At the r²SCAN on r²SCAN+rVV10 geometries level, a surface O atom (bonded to 2 H and Hf; donating an H bond to Cl, donating an H bond to O; 1.2 Å below the adsorbate-free surface's top heavy atom) beside intact adsorbed GaCl3 on amorphous HfO2 with 6.7 OH per nm² (coverage 0.84 per nm²) (remark: one small patch, and a learned potential made the glass; a bond of the surface opens) shows a Bader charge on O in the ground state of -1.36 e and an O Bader charge (core-hole state, incl. hole charge) of -0.84 e.
According to ωB97M-V//ωB97X-D3(BJ), the gas-phase dissociative ionization e⁻ + ScEt2(NH2) → ScEt2 + NH2⁺ + 2 e⁻ (remark: not checked against measurements) has a thermodynamic threshold energy at 0 K of 15.57 eV.
According to LC-ωPBE-D3(BJ)/SMD//B3LYP-D4, the Sn–N hydrolysis step in wet etching of surface-oxidized tin nitride by pure water (SnF3-NHSn(OH)3 cluster) (hydrolysis pathway, in pure water, 3 extra water molecules treated explicitly) (remark: this method missed its lab check; the metal has fewer neighbors than in many solids, so may react far more easily than its film; the metal may hold too few waters; ωB97M-V's barriers on metals are below measured ones; forms with a further bridge, which can be much lower, were left out) has an overall free-energy barrier ΔG‡ (25 °C, largest climb from the reactants or any earlier minimum) of 91.5 kJ/mol and a decadic logarithm of the Eyring–Polanyi rate per bond in s⁻¹ at 25 °C in neat water of -3.2.
According to ωB97M-V//ωB97X-D3(BJ), gaseous Ru(CH3CH(CH3)O)F4 has a ground-state multiplicity of 4.
At the r²SCAN+rVV10 level, a supported Mg_3 cluster on bare AlN(10-10) (putative global minimum, unreacted with the surface) (remark: this method missed its lab check) shows an island binding energy per atom with respect to well-separated adatoms (> 0 if bound) of 0.06 eV, an energy per atom relative to the bulk metal of 0.22 eV and an E_bind per atom, free-atom reference (positive = stable) of 1.60 eV.
According to optB88-vdW//rev-vdW-DF2, the reaction Rh(C2H4)2(acac)* → Rh(CH3C(O)CHC(CH2)O)(C2H4)2* + H* on Rh(211) precovered with 11.2 B per nm² (1.78 nm² cell, acac: acetylacetonate) (remark: the same calculation in rev-vdW-DF2 missed its lab check on clean surfaces' barriers; it binds differently on the clean surface) has a TS energy shift, covered minus clean surface, gas-referenced of 0.32 eV.
At the ωB97M-V/SMD//B3LYP-D4 level, In–As bond oxidation in In(OH)2(H2O)-AsH2 (InAs cluster model) by aqueous Br2 (3 additional explicit waters, etchant concentration 1 mol L⁻¹, via a stepwise oxidation mechanism, not the lowest route located) (remark: this method missed its lab check; rough, as a constrained structure stands in for a saddle; the metal has fewer neighbors than in many solids, so may react far more easily than its film; the metal may hold too few waters; ωB97M-V's barriers on metals are below measured ones) shows an overall free-energy barrier ΔG‡ (25 °C, largest climb from the reactants or any earlier minimum) of 5.3 kJ/mol.
At the LAK on r²SCAN geometries level, an H atom (of a hydroxyl; nearest O at 0.967 and 2.26 Å; its O has In at 2.28 Å (which has 7 O), In at 2.35 Å (6 O), In at 2.58 Å (4 O)) at interstitial H (charge -1; as a hydroxyl; nearest metals In at 2.6 Å, In at 2.7 Å, In at 2.7 Å, In at 2.9 Å and In at 2.9 Å) in amorphous-phase In2O3 (remark: such values missed their lab check, which had only other elements; a learned potential made the glass; metals trap two of the electrons, and in HSE06 such forms are almost never as stable as charge +1; includes a lasting rearrangement of the glass) shows a ²H QCC (C_Q) of 0.301 MHz and a quadrupole asymmetry parameter η of 0.03.
At the DFT-r2SCAN level, an O atom (bonded to 3 In and 1 Zn at 2.04 to 2.28 Å) in amorphous indium-zinc oxide (1:1 In:Zn) (quenched structure 7, no defects) (remark: such values missed their lab check; a learned potential made the glass) shows a C_Q(¹⁷O) of 2.16 MHz and a quadrupole asymmetry parameter η of 0.74.
At the HSE06 on r²SCAN geometries level, an In atom (bonded to 5 O and 1 H; to 5 O without the defect; 2.36 Å from the defect) at interstitial H (charge -1; as H on metal; nearest metals Zn at 1.7 Å, In at 2.2 Å, In at 2.4 Å, Zn at 3.1 Å and In at 3.1 Å) in amorphous indium-zinc oxide (5:1 In:Zn) (remark: such values missed their lab check, which had only other elements; a learned potential made the glass; usually not the lowest form at this charge; includes a lasting rearrangement of the glass; the sign means little, as η is near 1) shows a ¹¹⁵In nuclear quadrupole coupling constant (C_Q) of 236 MHz.
According to PBE0-D3(BJ)/SMD//B3LYP-D4, cleavage of the Ge–O bond in Ge(OH)3-OH by H2O2 in aqueous solution without breaking the O-O bond of H2O2 (extra explicit waters: 3, etchant: 1 M, mechanism: associative) (remark: this method missed its lab check) has a complexation free energy at 25 °C (reactant complex minus separated reactants) of 16.0 kJ/mol and a free energy of adduct intermediate IM3 with respect to the isolated reactants at 25 °C of 41.8 kJ/mol.
At the DFT-r2SCAN level, interstitial C (C_i) in 3C-SiC (3C polytype, charge +2, D2d symmetry, local vibrational mode: the 2nd highest of 2, an asymmetric Si-C-Si stretch, degenerate, in a phonon gap) (remark: its lab check passed, but had no case like this) shows a mode frequency (harmonic) of 711 cm-1 and a harmonic vibrational wavenumber after ¹²C → ¹³C isotopic substitution of the defect's C of 700 cm-1.